Simulation summary

According to r2SCAN+rVV10, cobalt aluminum silicide (Co2Al2Si) [P-3m1, No. 164] has an electronic DOS in a window of about ±0.2 eV centered on the Fermi energy of 0.585 states/eV per atom.
At the r2SCAN+SOC level, rutile chromium(IV) oxide (remark: not the ground state) shows an electronic DOS in a window of about ±0.2 eV centered on the Fermi energy of 0.364 states/eV per atom, a largest on-site spin moment of 2.068 μ_B and a maximum absolute m_orb over all atomic sites of 0.029 μ_B.
At the r2SCAN-L level, Ta6WPt intermetallic [I4/mmm, No. 139] shows an electronic DOS in a window of about ±0.2 eV centered on the Fermi energy of 0.585 states/eV per atom.
At the PBEsol level, ScAg2In intermetallic [Fm-3m, No. 225] shows an electronic DOS in a window of about ±0.2 eV centered on the Fermi energy of 0.390 states/eV per atom, a Fermi velocity averaged over the Fermi surface of 6.210 10⁵ m/s, a direction-averaged Drude plasma frequency of 4.668 eV and a direction-averaged resistivity scaling figure of merit (ρ0λ) of 14.55 10⁻¹⁶ Ω m².
According to mTASK, Zn4SSe2Te [R3m, No. 160] has an electronic DOS in a window of about ±0.2 eV centered on the Fermi energy of 0.126 states/eV per atom.
At the WC level, Mo3Al5 intermetallic [Cmmm, No. 65] (same cell size and shape as Ta3Al5) shows an electronic DOS in a window of about ±0.2 eV centered on the Fermi energy of 0.819 states/eV per atom.
At the AM05 level, Ru3CuAl2 intermetallic [P3m1, No. 156] shows an electronic DOS in a window of about ±0.2 eV centered on the Fermi energy of 0.878 states/eV per atom.
At the r2SCAN level, Nb5Pb [Cmmm] shows an electronic DOS in a window of about ±0.2 eV centered on the Fermi energy of 0.794 states/eV per atom.
At the HSE06 level, tantalum niobium silicide (Ta2NbSi) [Ama2, No. 40] (biaxial ε∥ = -0.5%, (010) plane) shows an electronic DOS in a window of about ±0.2 eV centered on the Fermi energy of 0.813 states/eV per atom, a strain energy of 0.746 meV atom⁻¹ and a mean in-plane stress σ∥ (positive = tensile) of -1.451 GPa.
According to BEEF-vdW, ZrPt2Zn intermetallic [P4/mmm, No. 123] has an electronic DOS in a window of about ±0.2 eV centered on the Fermi energy of 0.782 states/eV per atom and a Fermi velocity averaged over the Fermi surface of 3.532 10⁵ m/s.
According to AM05, MnCo5Ni2 [I4/mmm] (on the lattice of MnCo5Pt2) has an electronic DOS in a window of about ±0.2 eV centered on the Fermi energy of 1.213 states/eV per atom, a spin polarisation near the Fermi level of -68.57 % and a largest on-site spin moment of 3.198 μ_B.
At the rSCAN level, zirconium molybdenum nitride (ZrMo2N) [P4/nmm, No. 129] shows an electronic DOS in a window of about ±0.2 eV centered on the Fermi energy of 0.496 states/eV per atom.
At the HSE12s level, Sn5C [P3m1] shows an electronic DOS in a window of about ±0.2 eV centered on the Fermi energy of 0.169 states/eV per atom.
At the PBEsol level, Pt2Al intermetallic [Cmc2_1, No. 36] shows an electronic DOS in a window of about ±0.2 eV centered on the Fermi energy of 0.492 states/eV per atom, a VRH shear modulus G of 46.54 GPa, a Hill-averaged Young's modulus of 130.1 GPa, a Poisson's ratio (Hill) of 0.397, a longitudinal sound velocity vl (polycrystalline) of 4.210 km/s and a transverse wave speed cT in a polycrystalline solid of 1.738 km/s.
According to r2SCAN, zirconium silicide (Zr5Si) [R32, No. 155] (same cell size and shape as Ti5Si) has an electronic DOS in a window of about ±0.2 eV centered on the Fermi energy of 0.775 states/eV per atom.
According to r2SCAN+D3(BJ), Pd2Ga3 intermetallic [P-3m1, No. 164] has an electronic DOS in a window of about ±0.2 eV centered on the Fermi energy of 0.258 states/eV per atom.
At the r2SCAN level, Ga3AlP2Sb2 [P3m1, No. 156] shows an electronic DOS in a window of about ±0.2 eV centered on the Fermi energy of 0.024 states/eV per atom.
According to vdW-DF3-opt1, TaZr2Ge6 [C222] has an electronic DOS in a window of about ±0.2 eV centered on the Fermi energy of 0.312 states/eV per atom.
At the HSE06 level, TiTaWMo intermetallic [Cmm2, No. 35] shows an electronic DOS in a window of about ±0.2 eV centered on the Fermi energy of 0.840 states/eV per atom and a Fermi velocity averaged over the Fermi surface of 4.503 10⁵ m/s.
According to r2SCAN+SOC, scandium titanium nitride (Sc2TiN3) [Immm, No. 71] (same cell size and shape as Sc2ZrN3) has an electronic DOS in a window of about ±0.2 eV centered on the Fermi energy of 0.278 states/eV per atom.
At the PBEsol+SOC level, WPt2 intermetallic [Immm, No. 71] shows an electronic DOS in a window of about ±0.2 eV centered on the Fermi energy of 0.561 states/eV per atom and a Fermi velocity averaged over the Fermi surface of 5.288 10⁵ m/s.
At the SCAN+rVV10 level, ordered InSb0.25P0.75 [Pm-3m, No. 221] shows an electronic DOS in a window of about ±0.2 eV centered on the Fermi energy of 0.548 states/eV per atom.
According to HSEsol, D022 VNi3 has an electronic DOS in a window of about ±0.2 eV centered on the Fermi energy of 0.340 states/eV per atom and a Fermi velocity averaged over the Fermi surface of 4.753 10⁵ m/s.
At the r2SCAN level, Hf2CoP [Amm2] shows an electronic DOS in a window of about ±0.2 eV centered on the Fermi energy of 0.926 states/eV per atom, a Fermi velocity averaged over the Fermi surface of 2.557 10⁵ m/s, a direction-averaged Drude plasma frequency of 3.435 eV and a direction-averaged resistivity scaling figure of merit (ρ0λ) of 11.88 10⁻¹⁶ Ω m².
At the HSE06 level, calcium platinum boride (Ca2PtB) [R3m, No. 160] shows an electronic DOS in a window of about ±0.2 eV centered on the Fermi energy of 0.659 states/eV per atom.
According to LDA, rhenium nickel palladium selenide (ReNiPdSe6) [P312, No. 149] has an electronic DOS in a window of about ±0.2 eV centered on the Fermi energy of 0.786 states/eV per atom.
According to rMS-RPBEl, InGa2 intermetallic [I4/mmm, No. 139] has an electronic DOS in a window of about ±0.2 eV centered on the Fermi energy of 0.367 states/eV per atom and a Fermi velocity averaged over the Fermi surface of 12.06 10⁵ m/s.
According to r2SCAN, CdSnAsSb [R3m, No. 160] (+1.5% uniaxial deformation along [0001]) has an electronic DOS in a window of about ±0.2 eV centered on the Fermi energy of 0.041 states/eV per atom, a strain energy of 1.458 meV atom⁻¹ and a uniaxial tensile stress (negative in compression) of 0.969 GPa.
At the HSE06 level, iridium indium germanide (Ir2InGe) [P4/mmm, No. 123] shows an electronic DOS in a window of about ±0.2 eV centered on the Fermi energy of 0.199 states/eV per atom, a Fermi velocity averaged over the Fermi surface of 8.755 10⁵ m/s, a VRH shear modulus G of 49.28 GPa, a Hill-averaged Young's modulus of 137.4 GPa, an elastic constant C11 of 409.0 GPa and an elastic constant C12 of 105.8 GPa.
At the LDA level, Pb2LaS3 [P-3m1] shows an electronic DOS in a window of about ±0.2 eV centered on the Fermi energy of 0.603 states/eV per atom.
According to r2SCAN, YNi2Si2 [I4/mmm] (+1% biaxial strain in the (110) plane) has an electronic DOS in a window of about ±0.2 eV centered on the Fermi energy of 0.604 states/eV per atom, a strain energy of 2.399 meV atom⁻¹ and a mean in-plane stress σ∥ (positive = tensile) of 2.411 GPa.
At the r2SCAN level, IrCuZn4 [P4/mmm] shows an electronic DOS in a window of about ±0.2 eV centered on the Fermi energy of 0.305 states/eV per atom, a direction-averaged Drude plasma frequency of 6.245 eV, a Drude plasma frequency for light polarized in the basal plane of 6.253 eV, a free-carrier plasma energy in the c direction of 6.231 eV, a direction-averaged resistivity scaling figure of merit (ρ0λ) of 11.95 10⁻¹⁶ Ω m² and a resistivity–mean free path product in the basal plane of 11.94 10⁻¹⁶ Ω m².